Calculated properties

C₆NbTa₃Ti₂ (space group Pm), +2.25% biaxial (001) strain at constant perpendicular cell length
functional: PBE
DOS near E_F (about ±0.4 eV): 0.338 states/eV per atom
energy relative to the unstrained structure: 23.06 meV per atom
average in-plane normal stress (+ tensile, − compressive): 14.43 GPa

C₈NbSi₇ (space group P3m1), biaxially strained by -1.5% in the (0001) plane
functional: PBEsol
remark: doubtful: the average over energy may be far from the value at the Fermi level itself, and can even change the other way
DOS near E_F (about ±0.4 eV): 0.134 states/eV per atom